Computed values

1. BN in F-43m, vacancy of B, net spin 1 μB at charge -2 and 0 μB at charge -3: r2SCAN (remark: such values missed their lab check) reorganisation energy λ for q = -2, starting at the q = -3 equilibrium geometry 0.34 eV, HR factor, q = -2, starting at the q = -3 geometry 2.8, energy of the effective phonon mode at charge -2, 1D configuration coordinate for the -2/-3 transition 99 meV, reorganisation energy λ for q = -3, starting at the q = -2 equilibrium geometry 0.49 eV, HR factor, q = -3, starting at the q = -2 geometry 3.8, energy of the effective phonon mode at charge -3, 1D configuration coordinate for the -2/-3 transition 119 meV
2. gold in Fm3̄m, S substituting for Au at an intrinsic stacking fault (ISF) on (111), relative to its site in the bulk: PBEsol on rescaled r2SCAN geometries (VASP) (remark: not checked against measurements; a lower structure may be missing) site energy ΔE in a hexagonal (ABA) stacking environment, 1.2 Å from the central plane of the planar defect -0.047 eV, relative energy of the site with local cubic stacking at a distance of 3.6 Å from the middle of the fault -0.027 eV
3. amorphous organosilicate dielectric (SiCOH) with a CH₂ bridge fraction of 0.25 (model composition Si₃₂C₁₆O₄₈H₃₂), reaction Si-C + HBr → Si-Br + H-C of one molecule with one Si-C bond, at one 1.87 Å bond picked for a low product, with the attacked Si bonded to 2 O and 2 C, and the leaving C to 2 H and 2 Si at angles of 103°, 114° and 116° to the bond: PBE0-D3(BJ) on r2SCAN+rVV10 geometries (remark: barely checked against measurements; the glass is a bond-switching model; other bonds change too; probably about 0.2 eV too low, to judge by coupled cluster on molecules) transition state energy ETS (referenced to the free gas and pristine glass) 2.89 eV, reaction barrier measured from the molecule's most stable state beside the bond 3.34 eV
4. o-hafnium oxide in Pca2₁, N_{O}-N_{O} associate, charge -1, spin 1/2, on the O site with 3 Hf at a mean 2.10 Å and the O site with 4 Hf at a mean 2.18 Å, about C1 symmetry, nucleus: N with 3 Hf at 2.10 to 2.17 Å, part of the defect and with the most spin: r2SCAN on HSE06 geometries (remark: this charge is never the stable one; the electron may be partly the host's own; in a test radical the isotropic part was over 25% off the all-electron value) isotropic hyperfine parameter A_iso of ¹⁴N 42.8 MHz, dipolar hyperfine coupling T of ¹⁴N (A∥ = A_iso + 2T) 36.0 MHz
5. adsorbate-free β-phase Ga₂O₃(010), ordered monolayer of the phosphonic acid C12H27O3P (R-PO(OH)2 → RPO3H* + H*, R = dodecyl, H* on a surface anion), 2.91 molecules per nm², 2 per cell: optB88-vdW on rev-vdW-DF2 geometries (remark: not checked against measurements; the uncoated surface has a lower, rebuilt form; protons moved, so the layer isn't quite the equation's product; includes a rearrangement of the surface) SAM formation energy per molecule vs the unfunctionalized surface and gas-phase precursor (negative if exothermic) -5.18 eV
6. gas-phase reaction of the precursor Ir(hfac)(CO)₂ with the co-reactant SiH₂Cl₂, giving Ir(SiH₂Cl)(hfac)Cl(CO)₂ by oxidative addition, hfac: hexafluoroacetylacetonate: ωB97X-D3(BJ) Hirshfeld (stockholder) charge of iridium in the product 0.20 e
7. tungsten in Im3̄m, Pd_{W}-V_{W} associate, in the lowest form on its migration path: RPBE (remark: the same calculation in PBEsol missed its lab check) lowest eigenvalue of the elastic dipole tensor (positive for lattice expansion) -13.7 eV, middle principal value of the elastic dipole tensor Pij (positive = expands the crystal) -10.7 eV, elastic dipole tensor, max. principal value (> 0 for expansion) -10.7 eV
8. α-alumina, Ca_{Al}-Zr_{Al} associate, charge +2, spin 1, about C1 symmetry, nucleus: O with 3 Al at 1.86 to 1.93 Å, 1 Ca at 2.14 Å and 1 O at 2.14 Å, 2.14 Å from the atom with the most spin: r2SCAN on HSE06 geometries ¹⁷O quadrupolar coupling constant CQ -5.62 MHz, net spin within the atom's Voronoi cell 0.388 electrons
9. In dangling bond (backed by two As and two O) with added OH near the interface of Al2O3 on In-terminated InAs(001), 1.0 Å into the InAs from interface 1, the upper cation-terminated (001) face of InAs against Al2O3: HSE06 (remark: one site in one model; the site was built around H, so may be tight; a lower structure may be missing; the passivant also bonds to other atoms; not checked against measurements) OH removal energy to a free OH radical with EF at the InAs valence-band maximum 1.71 eV, Eb relative to an isolated OH radical (positive if bound), EF at midgap of InAs 1.83 eV, OH dissociation energy to the free OH radical, Fermi level at the conduction-band edge of InAs 1.95 eV
10. gas-phase protonolysis AlH(CH₃)₂ + HN(CH₃)₂ → AlH(N(CH₃)₂)(CH₃) + CH₄: transition-state theory with Eckart tunneling on ωB97M-V//ωB97X-D3(BJ) (remark: this method missed its lab check on rates) log10 k_HPL at 100 °C (k in cm³/molecule/s) -16.3, log10 k_HPL at 200 °C (k in cm³/molecule/s) -16.0, log10 k_HPL at 300 °C (k in cm³/molecule/s) -15.7, log10 k_HPL at 400 °C (k in cm³/molecule/s) -15.5
11. hydroxylated bixbyite In₂O₃(111) with 3.4 bridging OH/nm², reaction O-H* + Ti(NMe2)4 → O-Ti(NMe2)3* + HNMe2 (first ligand exchange), 1.78 nm² cell: rev-vdW-DF2//r2SCAN+rVV10 (remark: not checked against measurements) E_ads before reaction (negative = bound) -1.13 eV, ΔE_rxn from the separated reactants to the separated products, at the most favourable site found -1.66 eV
12. alpha-Si3N4 in P31c, C on Si's site, on the 6c site with 4 N neighbours at a mean 1.74 Å: r2SCAN with HSE06 band edges + a polaron self-interaction correction (remark: the host's gap may be too narrow) transition level ε(+/0) measured from the VBM 0.75 eV, transition level ε(+/0) measured down from the CBM 5.39 eV
13. post-reaction complex for the gas-phase ligand metathesis MoO₂Cl₂ + In(CH₃)₃ → MoO₂(CH₃)Cl + In(CH₃)₂Cl, singlet: PBE0-D3(BJ)//ωB97X-D3(BJ) (remark: not checked against measurements) H(298 K) − ΣH(free reactants, 298 K) -110.5 kJ/mol
14. In-Zn-O in the amorphous phase (In:Zn at. ratio 1:3), O atom (bonded to 1 In and 3 Zn; 3.73 Å from the defect) at an O vacancy with one H 3.4 Å away (charge -1; as H on metal; the missing O was bonded to 4 Zn; the metals nearest to the vacant site are In at 1.8 Å, Zn at 1.9 Å, Zn at 1.9 Å, Zn at 2.7 Å and Zn at 3.1 Å): r2SCAN (remark: such values missed their lab check; a learned potential made the glass; it may ionize in a larger cell; metals trap two of the electrons, and in HSE06 such forms are almost never as stable as charge +1) ¹⁷O quadrupole coupling constant (C_Q) 2.52 MHz, quadrupolar asymmetry 0.58
15. amorphous phase of In-Ga-Zn-O with 4:1:1 cation stoichiometry, In atom (bonded to 6 O at 2.05 to 2.46 Å), defect-free, quenched sample 6: HSE06 on r2SCAN geometries (remark: such values missed their lab check, which had only other elements; a learned potential made the glass) ¹¹⁵In NQCC (C_Q) 229 MHz
16. CdSe in F-43m: r2SCAN Se Bader charge in its SeCd_4 coordination unit -0.80 e, Cd Bader charge in its CdSe_4 coordination unit 0.80 e
17. 2H-stacked WSe₂ (P63/mmc) in which hafnium substitutes for 4.17% of the tungsten atoms (impurity density 6.7×10²⁰ cm⁻³), bulk layered crystal, periodic array of neutral dopants, at the undoped r2SCAN+rVV10 lattice, no spin-orbit coupling: LAK on r2SCAN+rVV10 geometries (remark: the same calculation in HSE06 missed its lab check) rigid-band c-axis hole optical mass of the dopant-free host at the same carrier concentration 1.21 m₀, m_opt,⊥c of the pristine host under rigid-band hole doping to the same carrier concentration 0.726 m₀
18. trimolybdenum silicide in Pm3̄n, F randomly substituted for Mo, 6.2 per 100 lattice sites, or 8% of the Mo sites, atoms at rest, averaged over directions: PBEsol + Kubo-Greenwood (remark: many defects may have changed form on relaxing) residual (zero-temperature) resistivity 105 μΩ cm, specific residual resistivity of the defects ρ0/c 17 μΩ cm per % of sites
19. amorphous In-Ga-Zn oxide (In:Ga:Zn = 2:1:2), O atom (bonded to 2 Ga and 2 Zn; 2.93 Å from the defect) at an O vacancy with one H 2.2 Å away (charge -1; as H on metal; the missing O was bonded to 3 In and 1 Ga; the metals nearest to the vacant site are Ga at 1.6 Å, In at 2.2 Å, In at 2.5 Å, In at 2.5 Å and Ga at 3.4 Å): HSE06 on r2SCAN geometries (remark: such values missed their lab check; a learned potential made the glass; it may ionize in a larger cell; metals trap two of the electrons, and in HSE06 such forms are almost never as stable as charge +1) ¹⁷O quadrupole coupling constant (C_Q) 2.82 MHz
20. near-interfacial V_O defect with one F atom added, a-HfO₂ on a-InGaZnO₄, 2.0 Å into the amorphous InGaZnO4 from interface 2: HSE06 (remark: one site in one model; a nearby site is lower; a lower state of another sort isn't counted; a lower structure may be missing; not checked against measurements) energy released on binding a free F atom, with the Fermi level at the valence-band maximum of amorphous InGaZnO₄ 1.97 eV, binding energy with respect to atomic F (positive = exothermic binding) at EF = EV + Eg/2 of amorphous InGaZnO₄ 3.28 eV, dissociation energy for release of a free F atom, EF = E_CBM of a-InGaZnO₄ 4.59 eV
21. Ga-Zn-O in the amorphous phase (Ga:Zn at. ratio 5:1), Ga atom (bonded to 4 O; to 5 O without the defect; 2.38 Å from the defect) at an O vacancy (charge +2; the missing O was bonded to 3 Ga; nearest metals Ga at 2.2 Å, Ga at 2.3 Å, Ga at 2.4 Å, Ga at 2.9 Å and Ga at 3.3 Å): r2SCAN (remark: not checked against measurements; a learned potential made the glass; without the cell's charged background, about 0.2 eV higher per unit of positive charge; with the core hole its sign may differ) Ga 1s binding energy shift without final-state effects, relative to the Ga average in the defect-free film 0.67 eV, Ga 1s BE shift (initial state only, same atom, defective minus pristine) 0.65 eV
22. the gas-phase dissociative electron attachment e⁻ + Ni(OH)(dmap) → Ni(OH) + dmap⁻, dmap: 1-dimethylamino-2-propoxo: ωB97M-V//ωB97X-D3(BJ) (remark: not checked against measurements) 0 K thermochemical limit for the reaction 2.64 eV
23. Al+Ta co-substituted ZrO₂ with the tetragonal P42/nmc structure (cation-site fractions: 6.25% Al, 6.25% Ta), clamped to the polar phase's (001) plane at +2% biaxial strain, in its own lowest orientation, one quasi-random Zr28Al2Ta2O64 cell: r2SCAN (remark: the same calculation in r2SCAN+rVV10 missed its lab check; the tetragonal cell is distorted, and is tetragonal only on average) energy with respect to the monoclinic-phase film 62.3 meV per formula unit
24. a-HfO₂ on a-InGa₃Zn₂O₈, O atom (bonded to 1 Zn at 1.97 Å and 3 Hf at 2.00 to 2.58 Å; 3.6 Å from the defect's centre; 1.6 Å into the amorphous HfO2 from the interface) at an O vacancy (charge +2; 1.1 Å into the amorphous HfO2 from the interface) in a stack: HSE06 (remark: one small model of the interface; includes a wider rearrangement of the stack) ground-state O partial charge from intrinsic atomic orbitals -0.91 e
25. SiH₃CH₃* → SiH₂CH₃* + H* on the Si-terminated TaSi₂(101̄2) surface with 7.9 CH₃O/nm² preadsorbed, 1.53 nm² cell: rev-vdW-DF2 (remark: this method missed its lab check on clean surfaces' barriers; the surface itself rearranges; the layer rearranges into a lower form than its reference; an adsorbed state may be short-lived; it may split as it lands; the layer has a lower arrangement that the search missed; counts from the reactant's rearranged layer; the top may be too high, as its layer is in a higher form than the reactant's; the search may have missed a lower arrangement of the layer; may include a further rebuilding of the surface; the barrier may be far too high, as the top wasn't joined to the reactant; no saddle, as the path falls straight to the products) Ea along the proposed path (from the adsorbed reactant) 0.37 eV
26. Se-doped In₂O₃ (Ia-3, 6.25% of In sites substituted, 1.9×10²¹ cm⁻³), periodic array of neutral dopants, site beside 6 O, at the undoped r2SCAN lattice, site symmetry 1, no spin-orbit coupling: LAK on r2SCAN geometries (remark: not checked against measurements; another form is close in energy, and other methods may prefer it; one dopant per cell can't show mixed charge states) number of delocalised electrons contributed per dopant 1
27. gas-phase dissociative ionization e⁻ + TiH(iPr)3 → TiH(iPr)2 + iPr⁺ + 2 e⁻: PBE0-D3(BJ)//ωB97X-D3(BJ) (remark: not checked against measurements) 0 K thermochemical limit for the reaction 9.55 eV
28. model of the nitrided Si(001)–SiO₂ interface, O atom (bonded to 1 P at 1.63 Å and 1 Si at 1.63 Å with an angle of 126°; bonded to the added P; 4.4 Å into the amorphous SiO2 from the other interface) at a Si dangling bond (backed by three O) with P in place of the Si (charge 0; 5.9 Å into the amorphous SiO2 from the interface) in a stack: HSE06 ΔSCF (remark: atoms' shifts narrowly missed their lab check; one small model of the interface) O 1s core-level shift with respect to the mean binding energy in the interior of a-SiO₂ without the defect -0.30 eV
29. Pd on Ti's site in amorphous Ru50Ti50, mean over sites: r2SCAN (remark: not checked against measurements; a learned potential made the glass; only 1 site gave a value) formation energy of the substitutional atom, bulk Pd and Ti references 0.62 eV
30. HF-induced splitting of Ge(OH)₃-OGe(OH)₃ (GeO₂ model cluster) at its Ge–O bond under aqueous conditions, 1 further explicit water, etchant at 1 mol/L, associative path: ωB97M-V/C-PCM//B3LYP-D4 (remark: this method missed its lab check; in ωB97M-V/SMD it lies below a neighboring minimum, so is no barrier from that side) ΔG(separated reactants → TS2) at 25 °C (H transfer) 15.9 kJ/mol
31. boron carbide in Cm, Ptᵢ, in the growth that favours it most, with chemical potentials relative to the elements of -0.35 eV for Pt: r2SCAN with HSE06 band edges (remark: a lower state may be missing; an unsure finite-size correction; not checked against measurements) energy of formation for net charge +4 with the electron chemical potential at the VBM 6.12 eV, energy of formation for net charge +3 with the electron chemical potential at the VBM 5.96 eV, energy of formation for net charge +2 with the electron chemical potential at the VBM 5.54 eV, energy of formation for net charge -4 with the electron chemical potential at the VBM 21.78 eV
32. O dangling bond (backed by one Si) with added F near the interface of SiO2 on Si0.75Ge0.25(001) strained to Si, 5.4 Å into the amorphous SiO2 from interface 1: HSE06 (remark: one site in one model; the passivant doesn't stay bonded at the defect; the defect moves or rebonds away from this site; this method missed its lab check) A_iso(17O) of the atom with the highest spin population, q = -1 -42.4 MHz